Simulation summary

r2SCAN ΔSCF on r2SCAN+rVV10 geometries predicts that a surface Zr atom (bonded to 7 O, and to O of the adsorbate; 1.2 Å below the adsorbate-free surface's top heavy atom) beside intact adsorbed RuCpEt(CO)2 on hydroxylated monoclinic ZrO2(-111), with 4.5 bridging OH per nm² (coverage 0.75 per nm²) (remark: its lab check passed, but had no case like this; less sure for a transition metal in a compound) has a core-level Zr 3d5/2 binding-energy shift (relative to the substrate's own line) of 0.50 eV, an initial-state part of the Zr 3d5/2 shift (relative to the substrate's own line) of 0.50 eV and a final-state (screening) part of the Zr 3d5/2 shift (relative to the substrate's own line) of 0.00 eV.

r2SCAN ΔSCF on r2SCAN+rVV10 geometries predicts that a Zr atom (in a molecule with no bond to the surface; bonded to 3 N and 5 C) of intact adsorbed ZrCp(NMe2)3 on (101) face of alpha-cristobalite SiO2 with 2.4 O-bound trimethylsilyl groups and 2.4 OH groups per square nanometre (surface coverage 0.61 nm⁻²) (remark: not checked against measurements; one of several forms of this termination; less sure for a transition metal in a compound) has a core-level Zr 3d5/2 binding-energy shift (relative to Zr bonded to 3 N and 5 C in gaseous ZrCp(NMe2)3) of -0.72 eV, an initial-state part of the Zr 3d5/2 shift (relative to Zr bonded to 3 N and 5 C in gaseous ZrCp(NMe2)3) of -0.12 eV and a final-state (screening) part of the Zr 3d5/2 shift (relative to Zr bonded to 3 N and 5 C in gaseous ZrCp(NMe2)3) of -0.60 eV.